PBEsol predicts that CdHfZn₄ (P6/mmm) has a V/N of 16.3 Å³ per atom.